Computed values

formula; space group; system; method; remark; result
Ni3N; P6322; -; OFR2; -; electronic DOS in a window of about ±0.2 eV centered on the Fermi energy 0.602 states/eV per atom
Cu₅Ta; #65; lattice parameters set to TaRh₅ values; r2SCAN; -; electronic DOS in a window of about ±0.2 eV centered on the Fermi energy 0.736 states/eV per atom
VWSi2C4; P3m1; -; WC; -; electronic DOS in a window of about ±0.2 eV centered on the Fermi energy 0.337 states/eV per atom
Ge₅SiTaTi₂; #5; -; SCAN+rVV10; -; electronic DOS in a window of about ±0.2 eV centered on the Fermi energy 0.310 states/eV per atom
Al₄Cu₂Rh; #65; +2% isotropic strain within the (001) plane; LAK; -; electronic DOS in a window of about ±0.2 eV centered on the Fermi energy 0.228 states/eV per atom
BaPd2Ga; R-3m; -1.5% biaxial strain in the (0001) plane; r2SCAN; -; "electronic DOS in a window of about ±0.2 eV centered on the Fermi energy 0.452 states/eV per atom; average v_F 5.289 10⁵ m/s; E(ε) − E(0) 4.695 meV/atom; average in-plane normal stress (+ tensile, − compressive) -1.963 GPa"
Mg2Au2Ga; Immm; +3% biaxial strain in the (010) plane; mBEEF; -; "electronic DOS in a window of about ±0.2 eV centered on the Fermi energy 0.303 states/eV per atom; E(ε) − E(0) 15.60 meV/atom; average in-plane normal stress (+ tensile, − compressive) 4.571 GPa"
ZrTiCu; Cmmm; -; optB88-vdW; -; electronic DOS in a window of about ±0.2 eV centered on the Fermi energy 0.678 states/eV per atom
Co₂MoY₂; #71; -; BEEF-vdW; -; electronic DOS in a window of about ±0.2 eV centered on the Fermi energy 0.926 states/eV per atom
B₂TiV; #26; 15 GPa; PBEsol; -; electronic DOS in a window of about ±0.2 eV centered on the Fermi energy 0.406 states/eV per atom
Ag₃Ti₂; #139; 5 GPa; r2SCAN; -; "electronic DOS in a window of about ±0.2 eV centered on the Fermi energy 0.596 states/eV per atom; spin polarisation in the vicinity of the Fermi level -0.25 %; maximum spin magnetic moment on a single atom 0.885 Bohr magnetons"
NbPt₆V; #123; -; r²SCAN+SOC; -; "electronic DOS in a window of about ±0.2 eV centered on the Fermi energy 0.578 states/eV per atom; maximum spin magnetic moment on a single atom 1.965 Bohr magnetons; magnitude of the largest atomic orbital magnetic moment 0.041 Bohr magnetons"
MgSn2Bi2; R-3m; -; HSE06; -; electronic DOS in a window of about ±0.2 eV centered on the Fermi energy 0.288 states/eV per atom
HfCrNb2C4; C2/m; on the lattice of TiCrNb2C4; PBEsol; -; "electronic DOS in a window of about ±0.2 eV centered on the Fermi energy 0.399 states/eV per atom; spin polarisation in the vicinity of the Fermi level 16.42 %; maximum spin magnetic moment on a single atom 1.531 Bohr magnetons"
Ca2In; I4/mmm; -; BEEF-vdW; doubtful; "electronic DOS in a window of about ±0.2 eV centered on the Fermi energy 0.696 states/eV per atom; total-energy difference E − E_P6̄2m 31.07 meV/atom"
AlFe₃Ta₂; #123; -; OFR2; -; "electronic DOS in a window of about ±0.2 eV centered on the Fermi energy 0.606 states/eV per atom; spin polarisation in the vicinity of the Fermi level 70.17 %; maximum spin magnetic moment on a single atom 1.207 Bohr magnetons"
GaZr; #63; -; r²SCAN+SOC; -; "electronic DOS in a window of about ±0.2 eV centered on the Fermi energy 0.550 states/eV per atom; average v_F 4.450 10⁵ m/s"
Ni₈W; #139; -; BEEF-vdW; -; electronic DOS in a window of about ±0.2 eV centered on the Fermi energy 1.270 states/eV per atom
rock-salt mercuric oxide; #225; 16 GPa; MS1; -; "electronic DOS in a window of about ±0.2 eV centered on the Fermi energy 0.350 states/eV per atom; average v_F 3.429 10⁵ m/s"
HfS₆SnSr₂; #99; -; SCAN; -; electronic DOS in a window of about ±0.2 eV centered on the Fermi energy 0.112 states/eV per atom
GeMoSi₂Ti₄; #44; -2.4% isotropic strain within the (001) plane; HISS; -; "electronic DOS in a window of about ±0.2 eV centered on the Fermi energy 0.355 states/eV per atom; E(ε) − E(0) 11.29 meV/atom; average in-plane normal stress (+ tensile, − compressive) -5.638 GPa"
BaLa₂O₂; #139; +1% isotropic strain within the (110) plane; r2SCAN; doubtful: the average over energy may be far from the value at the Fermi level itself, and can even change the other way; electronic DOS in a window of about ±0.2 eV centered on the Fermi energy 0.870 states/eV per atom
Nb6AlPb; Pm-3; -; PBEsol; -; electronic DOS in a window of about ±0.2 eV centered on the Fermi energy 1.390 states/eV per atom
AgGd₂Zn; #123; -1% isotropic strain within the (001) plane; PBEsol+U; -; "electronic DOS in a window of about ±0.2 eV centered on the Fermi energy 0.726 states/eV per atom; average v_F 3.479 10⁵ m/s; spin polarisation in the vicinity of the Fermi level 27.84 %; maximum spin magnetic moment on a single atom 7.028 Bohr magnetons"